DFT results

Task: estimate the r²SCAN result for Ni3Y (space group R-3m).
Answer: width of the hyperbolic range of photon energy 0.00 eV, chroma C* 3, lightness L* 82.6, redness a* 0.00, yellowness b* 3 and least plasma energy over polarisations 2.57 eV

Q: What does r²SCAN give for Ge2InY2 (space group P4/mbm)?
A: The width of the hyperbolic range of photon energy is 0.00 eV, the chroma C* is 6, the lightness L* is 77, the redness a* is 6, the yellowness b* is -1 and the least plasma energy over polarisations is 3.43 eV.

Q: What does r²SCAN give for Heusler AlCo2Ta?
A: The width of the hyperbolic range of photon energy is 0.00 eV, the chroma C* is 6, the lightness L* is 76, the redness a* is -5, the yellowness b* is -3 and the least plasma energy over polarisations is 3.25 eV.

Task: estimate the r²SCAN+rVV10 result for As5Fe12 (space group R32).
Answer: width of the hyperbolic range of photon energy 0.00 eV, chroma C* 4, lightness L* 78, redness a* 1, yellowness b* 4 and least plasma energy over polarisations 1.39 eV

Task: estimate the r²SCAN result for B2Co2La (space group I4/mmm).
Answer: width of the hyperbolic range of photon energy 0.00 eV, chroma C* 7, lightness L* 74, redness a* 1, yellowness b* 7 and least plasma energy over polarisations 3.58 eV

Q: What does r²SCAN give for Os3Sn7 (space group Im-3m)?
A: The width of the hyperbolic range of photon energy is 0.00 eV, the chroma C* is 12, the lightness L* is 67.5, the redness a* is 0.00, the yellowness b* is -12 and the least plasma energy over polarisations is 2.58 eV.

Q: What does r²SCAN give for MnNi4Zn3 (space group I4/mmm)?
A: The width of the hyperbolic range of photon energy is 0.00 eV, the chroma C* is 7, the lightness L* is 81, the redness a* is 0.00, the yellowness b* is 7 and the least plasma energy over polarisations is 3.88 eV.

Task: estimate the r²SCAN result for IrLa3Sn (space group Pnma).
Answer: width of the hyperbolic range of photon energy 0.00 eV, chroma C* 6, lightness L* 75, redness a* 3, yellowness b* 5 and least plasma energy over polarisations 1.02 eV

Task: estimate the r²SCAN+rVV10 result for AsBiHg (space group P3m1).
Answer: width of the hyperbolic range of photon energy 0.00 eV, chroma C* 1, lightness L* 87, redness a* 1, yellowness b* 1 and least plasma energy over polarisations 4.44 eV

Q: What does r²SCAN give for B8UY (space group Cmmm)?
A: The width of the hyperbolic range of photon energy is 0.00 eV, the chroma C* is 8, the lightness L* is 72.8, the redness a* is 3, the yellowness b* is 8 and the least plasma energy over polarisations is 1.73 eV.

Q: What does r²SCAN+rVV10 give for Au3Na8 (space group R-3m)?
A: The width of the hyperbolic range of photon energy is 0.00 eV, the chroma C* is 14, the lightness L* is 91, the redness a* is -6, the yellowness b* is 12 and the least plasma energy over polarisations is 3.37 eV.

Q: What does r²SCAN give for CoNbV (space group Amm2)?
A: The width of the hyperbolic range of photon energy is 0.00 eV, the chroma C* is 1, the lightness L* is 82.6, the redness a* is 0.00, the yellowness b* is 1 and the least plasma energy over polarisations is 1.62 eV.